Computed values

r2SCAN ΔSCF on r2SCAN+rVV10 geometries run on clean Ir(111), surface Ir atom (bonded to H and 9 Ir; level with the adsorbate-free surface's top heavy atom; one of 2 alike) beside the adsorbed product of the step AlHMe2 → AlMe2* + H*, adsorbate coverage of 0.98 per nm² (remark: its lab check passed, but had no case like this; the product may have lower forms) finished: binding energy of the Ir 4f7/2 photoemission line (zero at the Fermi level, calibrated using one measured line) = 60.34 eV, Ir 4f7/2 BE shift from the substrate signal = -0.47 eV, initial-state part of BE(Ir 4f7/2) − BE(substrate Ir 4f7/2) = -0.47 eV, Ir 4f7/2 XPS shift due to final-state effects, measured from the substrate's own peak = 0.00 eV
HSE06 on r2SCAN geometries run on Ga-Zn-O in the amorphous phase (Ga:Zn at. ratio 1:5), Zn atom (bonded to 4 O; 2.50 Å from the defect) at an O vacancy holding two H (charge +2; as one H on metal and a hydroxyl; the missing O was bonded to 1 Ga and 3 Zn; nearest metals Ga at 1.7 Å, Zn at 2.1 Å, Zn at 2.1 Å, Zn at 2.3 Å and Zn at 3.4 Å) (remark: such values missed their lab check; a learned potential made the glass) finished: ⁶⁷Zn C_Q = 27.7 MHz
ωB97X-D3(BJ) run on transition state of the gas-phase insertion NbH3Cp2 + SiCl2 → NbH2(SiHCl2)Cp2, singlet reaction channel finished: absolute value of the imaginary frequency = 157 cm^-1, overall charge on the first reactant's atoms by Hirshfeld (stockholder) partitioning = 0.39 e
r2SCAN run on amorphous 1:1:2 indium-gallium-zinc oxide, Ga atom (bonded to 4 O; 3.98 Å from the defect) at an O vacancy holding one H (charge +1; as H on metal; the missing O was bonded to 1 In and 2 Zn; nearest metals Zn at 1.9 Å, Zn at 1.9 Å, In at 2.8 Å, Ga at 3.2 Å and Ga at 3.4 Å) (remark: not checked against measurements; a learned potential made the glass; without the cell's charged background, about 0.2 eV higher per unit of positive charge; with the core hole its sign may differ) finished: initial-state ΔBE(Ga 1s) vs. the Ga mean in the defect-free film = 0.45 eV, initial-state gallium 1s core-electron binding energy minus that of the same atom without the defect = 0.09 eV
ωB97M-V/SMD//B3LYP-D4 run on wet-etch step in which aqueous OH⁻ breaks the Al-N bond of the AlN cluster model AlF2(H2O)-NHAl(OH)2(H2O), hydrolytic pathway, 1 M etchant, 3 added explicit waters (remark: this method missed its lab check; the change with temperature is unreliable; the metal has fewer neighbors than in many solids, so may react far more easily than its film; the metal may hold too few waters; ωB97M-V's barriers on metals are below measured ones; forms with a further bridge, which can be much lower, were left out) finished: free energy of activation ΔG_act (80 °C, max. rise from reactants or any prior minimum) = 39.0 kJ mol⁻¹, log10 of the reaction rate per bond in 1/s from the Eyring equation at 80 °C with 1 M etchant = 7.1
RPBE-D3//r2SCAN+rVV10 run on GaMe3 adsorbed on a free monolayer of MoSe2, molecular adsorbate, areal density 0.66 nm⁻² (remark: not checked against measurements) finished: adsorption energy, defined as E(adsorbate/surface) − E(surface) − E(free adsorbate) = -0.57 eV
r2SCAN run on theta-Al2O3, aluminum-site vacancy, 4-coordinate Al site, mean Al–O bond length 1.77 Å, spin-only moments 1 μB (charge -2) and 0 μB (charge -3) (remark: an unsure charge correction) finished: mass-weighted lattice relaxation ΔQ between the -2 and -3 charge states = 1.49 amu^½ Å, largest atomic displacement between the -2 and -3 charge states = 0.15 angstrom
HSE06 ΔSCF on r2SCAN+rVV10 geometries run on TiO2(001) (anatase, hydroxylated, terminal OH at 4.7 nm⁻²), surface Ti atom (bonded to 5 O, and to Cl of the adsorbate; 1.6 Å below the adsorbate-free surface's top heavy atom; one of 3 alike) beside intact adsorbed ZrCl4, adsorbate coverage of 0.78 per nm² (remark: its lab check passed, but had no case like this; the real surface's full reconstruction is left out; its calibration, in a metal, may not carry over; less sure, as electrons probably drifted into a level that the hole pulls down; less sure for a transition metal in a compound) finished: BE(Ti 2p3/2) relative to E_vac of the surface prior to adsorption (single-line experimental calibration) = 463.68 eV
optB88-vdW//rev-vdW-DF2 run on reaction SiH3N(CH3)2* → N(CH3)2* + SiH3* on Ni/Si-terminated NiSi(111) precovered with 1.7 CH2CHCH2 per nm², periodic surface cell of 1.16 square nanometres (remark: the same calculation in rev-vdW-DF2 missed its lab check on clean surfaces' barriers) finished: ETS relative to the gas-phase reactant = -0.71 eV
ωB97X-D3(BJ) run on transition state of the gas-phase oxidative addition Ir(acac)(cod) + CH3CH2I → Ir(C2H5)(acac)(cod)I, singlet path; acac: acetylacetonate, cod: 1,5-cyclooctadiene finished: length of the breaking C–I bond = 2.50 angstrom, order of the breaking carbon-iodine bond from Mayer analysis = 0.64, interatomic distance R(Ir-C) of the incipient bond = 2.68 angstrom, Mayer bond order between the bond-forming Ir and C atoms = 0.30, interatomic distance R(Ir-I) of the incipient bond = 2.72 angstrom, Mayer bond order between the bond-forming Ir and I atoms = 0.55
BEEF-vdW on rev-vdW-DF2 geometries run on bare Au(111), ordered monolayer of the alcohol C10H5F17O (R-OH → RO* + ½ H2, R = 1H,1H,2H,2H-perfluorodecyl), 2.75 molecules per nm², 1 per cell (remark: not checked against measurements; without the herringbone reconstruction) finished: energy change per molecule on reaction of the gas with the uncoated surface (negative if energy is released) = 0.37 eV, φ (uncoated substrate) = 5.37 eV
PBEsol run on magnesium substituted for titanium at the (113) twin boundary in C54-structured TiSi2, boundary solute density of one atom per 0.72 nm², a, b and c assigned from shortest to longest axis (remark: not checked against measurements; the fracture surfaces are metastable) finished: Rice-Wang ΔW_sep per solute, no solute migration to a better surface site after cleavage (< 0 embrittling) = -0.87 eV
r2SCAN on HSE06 geometries run on monoclinic ZrO2, calcium substituting for zirconium adjacent to fluorine substituting for oxygen, charge 0, spin 1/2, on the O site with 3 Zr at a mean 2.09 Å, about C1 symmetry, nucleus: Zr with 7 O at 2.05 to 2.27 Å, 3.24 Å from the atom with the most spin (remark: this charge is never the stable one; the isotropic part is numerically unsure by about 3 MHz; the isotropic part lacks core polarization; in a test radical the isotropic part was over 25% off the all-electron value) finished: a_iso(⁹¹Zr) = 3.69 MHz
HSE06 ΔSCF on r2SCAN geometries run on sinoite (Si2N2O), aluminum substituting for silicon adjacent to carbon substituting for nitrogen, charge 0, atom: Al with 1 O at 1.69 Å, 2 N at 1.81 to 1.83 Å and 1 C at 1.96 Å, part of the defect (remark: such values missed their lab check, which had only other elements) finished: Al 2p core-level binding energy shift relative to substitutional Al on the Si site in charge state -1 = 0.73 eV
HSE06 run on hexagonal La2O3, nitrogen substituting for oxygen adjacent to yttrium substituting for lanthanum, 0 charge state, spin-1/2, at the O site with 6 La neighbors at an average distance of 2.73 Å, near-Cs symmetry finished: total spin-up minus spin-down population of the La atoms = 0.04 electrons, total spin-up minus spin-down population of the N atoms = 0.90 electrons, total spin-up minus spin-down population of the O atoms = 0.07 electrons, total spin-up minus spin-down population of the Y atoms = 0.00 electrons
HSE06-D3//r2SCAN+rVV10 run on acetic acid adsorbed on Ge(111), with one Cl on each top Ge atom, molecular adsorbate, areal density 0.80 nm⁻² (remark: not checked against measurements) finished: adsorption energy, defined as E(adsorbate/surface) − E(surface) − E(free adsorbate) = -0.23 eV
r2SCAN+rVV10 run on acetylacetone (enol) adsorbed on bare tetragonal W2N(001), of the β-Mo2N type, molecular adsorbate, areal density 0.68 nm⁻² (remark: the surface is metastable, as it has a lower form) finished: total Bader charge summed over the adsorbate atoms, net of nuclear charge = -1.35 e, change in surface work function due to the adsorbate = -0.19 eV
r2SCAN run on originally bare monoclinic HfO2(-111) on which O has been replaced by 2 Cl at 3.1 per nm², recoil ejection of Hf from the surface, kick along the outward normal to Hf, 5 Hf-O and 1 Hf-Cl bonds to the surface, 2.63 Å below the highest atom, 1.31 nm² cell at 0 K (remark: not checked against measurements) finished: ΔE for removal of neutral Hf to infinity (all atoms frozen) = 23.72 eV
r2SCAN+rVV10//rev-vdW-DF2 run on SiH3SiH2* → SiH3* + SiH2* on O-precovered, Si-terminated Mo3Si(110) (5.9 O/nm²), periodic surface cell of 1.35 square nanometres (remark: not checked against measurements; the layer rearranges into a higher form than its reference, and a lower one may exist; an adsorbate has partly split) finished: reaction energy E_rxn, non-interacting separate adsorbates = -0.41 eV
LC-ωPBE-D3(BJ)/SMD//B3LYP-D4 with no outer waters run on aqueous conversion of [Hf(C2H3O2)2(OH)3(H2O)]⁻ (pentagonal bipyramidal, singlet, ligand bound by 3 carboxyl O) to [Hf(C2H3O2)2(OH)3(H2O)]⁻ (octahedral, singlet, ligand bound by 2 carboxyl O), ligand, in any protonation state: acetate (remark: not checked against measurements) finished: standard free energy change ΔG° at 25 °C = -9.1 kJ mol⁻¹
binary-encounter-Bethe (BEB) theory on G0W0 levels//ωB97X-D3(BJ) run on gaseous AlH(NHtBu), name: (tert-butylamido)hydridoaluminium (remark: not checked against measurements) finished: kiz (Maxwellian, Te = 2 eV) = 8e-16 m³/s, kiz (Maxwellian, Te = 3 eV) = 5.1e-15 m³/s, kiz (Maxwellian, Te = 5 eV) = 2.9e-14 m³/s, kiz (Maxwellian, Te = 10 eV) = 1.4e-13 m³/s
r2SCAN run on Ga7AlAs8 [F-43m, no. 216], phosphorus substituting for gallium, atomically ordered alloy, substitution at the 4a Wyckoff site, 4 neighbouring As atoms, average site–As distance 2.46 Å finished: Bader charge of the P atom in charge state +2 = -0.12 e, Bader charge of the P atom in charge state +1 = -0.05 e, Bader charge of the P atom in charge state 0 = 0.01 e
r2SCAN+rVV10 run on HNMe2 adsorbed on α-quartz SiO2(0001) with 9.7 F per nm², molecular adsorbate, areal density 0.70 nm⁻² finished: E_def,surf = 1.36 eV, E(adsorbate in adsorbed geometry) − E(relaxed free adsorbate) = 0.06 eV, ΔE_int of the deformed adsorbate and slab = -2.36 eV, adsorption energy contribution from nonlocal vdW correlation = -0.27 eV
LAK with a full core hole on r2SCAN geometries run on amorphous In-Ga-Zn oxide (In:Ga:Zn = 2:1:2), O atom (neighbours Ga at 1.88 Å (which has 4 O), In at 2.06 Å (5 O), In at 2.30 Å (6 O); 2.24 Å from the defect) at an O vacancy (charge +2; the missing O was bonded to 2 In and 1 Ga; nearest metals Ga at 2.0 Å, In at 2.2 Å, In at 2.5 Å, Ga at 3.3 Å and Zn at 3.6 Å), 1 eV broadening, energy scale calibrated to ZnO's measured peak (remark: such values missed their lab check; a learned potential made the glass; includes a lasting rearrangement of the glass) finished: O K-edge onset energy (σ = 0.25 Mb) = 530.80 eV, O K-edge XAS centroid (528–548 eV) = 538.40 eV, location of the 1st of 4 maxima in the O K-edge absorption cross-section = 534.7 eV, O K-edge NEXAFS peak energy (2nd peak out of 4) = 537.7 eV, O K-edge absorption peak energy (3rd of 4 peaks) = 541.3 eV, location of the 4th of 4 maxima in the O K-edge absorption cross-section = 547.0 eV
RPBE//r2SCAN+rVV10 run on Si(111):OH (1 ML OH on the top Si atoms) after substitution of 2.6 OH nm⁻² by F, reaction OH(surface) + 1/2 F2(g) → F(surface) + 1/2 O2(g) + 1/2 H2(g), in-plane supercell area: 1.15 nm2 (remark: r2SCAN+rVV10 missed its lab check on metals) finished: mean reaction energy between zero coverage and this coverage = -0.72 eV
r2SCAN + harmonic transition-state theory run on a Si dangling bond (backed by three Si) near the interface of HfSiO4 on Si(001), 0.5 Å into the Si from interface 2, the lower (001) face of Si against HfSiO4, total charge 0, reaction: Si• + HF → Si-F + H (remark: one path at one site in one model; the released atom ends up bonded, not free; only H's modes are counted; no tunnelling; not checked against measurements) finished: forward-rate isotope ratio, H over D, at T = 125 °C = 4.7, forward-rate isotope ratio, H over D, at T = 400 °C = 2.5, H/D KIE for the reverse step at 125 °C = 2.3, H/D KIE for the reverse step at 400 °C = 1.7
rev-vdW-DF2 run on CH2CN adsorbed on (110)-oriented, Al/Co-terminated CoAl after predeposition of 14.3 Al atoms per nm², periodic surface cell of 0.91 square nanometres finished: nearest surface Al distance from adsorbate C = 2.15 angstrom, nearest surface Al distance from adsorbate N = 1.99 angstrom, C–H bond distance in the adsorbate = 1.10 angstrom, d_C–C of the adsorbed species = 1.39 angstrom, C–N bond distance in the adsorbate = 1.18 angstrom
ωB97M-V//r2SCAN+rVV10 with a CCSD(T) cluster correction run on Cl-passivated Ge(001)-(2×1), reaction SiH2(g) + Cl* → SiH2Cl* (insertion in a surface bond) at a surface Sn atom next to Ge, 2.56 nm² simulation cell (remark: not checked against measurements; a structure isn't fully relaxed) finished: adsorption energy prior to reaction, negative for binding = -1.50 eV, reaction energy with the separated reactants as the zero of energy, to the product = -3.10 eV
r2SCAN+rVV10 run on β-Si3N4(0001) with 6.0 NH2 and 6.0 NH per nm², reaction N-Si(SiCl3)(NH2)2* + NH3 → N-Si(NH2)3* + SiHCl3 (co-reactant's ligand exchange; following N-H* + Si2Cl6 → N-Si(SiCl3)Cl2* + HCl and then N-Si(SiCl3)Cl2* + NH3 → N-Si(SiCl3)Cl(NH2)* + HCl and then N-Si(SiCl3)Cl(NH2)* + NH3 → N-Si(SiCl3)(NH2)2* + HCl; the grafted Si is bonded to one NH of the surface; SiCl3 = trichlorosilyl), 1.50 nm² cell (remark: not checked against measurements) finished: adsorption energy prior to reaction (negative values indicate binding) = -0.43 eV, reaction energy after byproduct desorption, relative to the separated reactants = -0.35 eV, reaction energy ΔEr before product desorption, referenced to the separated reactants = -0.97 eV, gaseous product desorption energy = 0.62 eV
r2SCAN-D4//ωB97X-D3(BJ) run on the gas-phase protolysis RhCl3 + HN(CH3)2 → Rh(N(CH3)2)Cl2 + HCl (remark: the same calculation in ωB97M-V missed its lab check on activation energies; a ground state's spin is unsure) finished: enthalpic barrier at 298 K from infinitely separated reactants along the triplet reaction path = -47.0 kJ mol⁻¹
PBEsol + non-self-consistent spin-orbit coupling on rescaled r2SCAN geometries run on Pt2Si [I4/mmm, no. 139], suspended (112)-oriented film, 1.43 nm in thickness,, number of atomic layers N = 7 finished: DOS at EF = 0.356 states/(eV atom)
ωB97M-V/SMD//B3LYP-D4 run on Ge–H bond of the Ge cluster GeH2(GeH3)–H oxidized by aqueous H2O2 in the presence of HCl, 3 extra explicit H2O, preassociated etchant at 1 mol/L, concerted oxidation (remark: this method missed its lab check) finished: ΔE_elec of the reactant complex vs. separated reactants = -21.4 kJ mol⁻¹, ΔEel(separated reactants → product complex) = -409.5 kJ mol⁻¹